First-principles data

formula; symmetry; system; theory; remark; result
AuPdZr₄; P4/mmm, No. 123; neutral Au(Pd) defect, 24-atom host supercell, chemical potentials taken from the elemental phases; PBEsol; -; formation energy 0.25 eV
F₂OPu₂S; P4̄m2, No. 115; -; PBEsol+U+SOC; -; computed Eg 2.10 eV
double perovskite AlNbO₆Sr₂; -; Y(Nb) defect, substituted fraction x = 1/4; HSE06; -; "computed maximum bandgap in the neighbourhood of the Fermi energy 4.046 eV; computed HOMO-LUMO energy gap ΔEHL 0.000 eV"
CoPd2Ni4; R3m; (11-20) surface, 6.4 Å film; r2SCAN; -; surface energy γ 1.95 J/m2
HgSe₄Zn₃; P3m1, No. 156; (112̄0) surface plane, film 4.1 angstroms in thickness; optB88-vdW; doubtful: it includes the strain energy of another functional's geometry; surface energy γ 0.38 J/m2
CrZnSF5; P1; -; DD-r²SCANH; -; "computed maximum bandgap in the neighbourhood of the Fermi energy 4.131 eV; computed HOMO-LUMO energy gap ΔEHL 4.131 eV; maximum site-projected spin moment 2.598 Bohr magnetons"
Co₂NiRu; P4/mmm, No. 123; -; HSE06; -; formation enthalpy -0.07 eV/atom
Au₂Cs₂S₄Sn; C2/c, No. 15; Bi(Sn) defect, substituted fraction x = 1/4; LDA; doubtful: the moment doesn't fit the electron count, so bands are partly filled on this k-mesh; "computed maximum bandgap in the neighbourhood of the Fermi energy 1.213 eV; computed HOMO-LUMO energy gap ΔEHL 0.000 eV"
AlRh₅; P4/mmm, No. 123; (101) surface plane, film 10.6 angstroms in thickness; MS-PBEl; doubtful: it includes the strain energy of another functional's geometry; surface energy γ 2.37 J/m2
Ba₃Cu₄P₄; P3̄m1, No. 164; -; LDA; -; density of states within about 0.4 eV of the Fermi energy 0.437 states/eV per atom
SrMg2Sn4; P-1; -; HISS; -; density of states within about 0.4 eV of the Fermi energy 0.310 states/eV per atom
HfSi₄Ti; Pmma, No. 51; (110) surface plane, film 7.6 angstroms in thickness; N12; -; density of states within about 0.2 eV of the Fermi energy 0.416 states/eV per atom
Hg₄Mg₂Se₃Te₃; P1, No. 1; Cd(Hg) defect (site 3 of 4), substituted fraction x = 1/12; PBEsol; -; ΔE_sub -0.58 eV
CaMgHg2Zn3S7; Cm; -; vdW-DF2; doubtful: it includes the strain energy of another functional's geometry; ΔH_mix relative to Mg₂Hg₂Zn₃S₇ (Cm) and Ca₂Hg₂Zn₃S₇ (Cm) 4.872 meV per atom
Ge₃Ir₄La₂Rh; C222, No. 21; Fe(Ir) defect (site 1 of 3), substituted fraction x = 1/12; r2SCAN; -; density of states within about 0.4 eV of the Fermi energy 0.571 states/eV per atom
CaCu₃O₄; Cmmm, No. 65; -; PBEsol; -; "unit-cell parameter a 5.393 angstrom; unit-cell edge length b 10.77 angstrom; c-axis length 3.272 angstrom"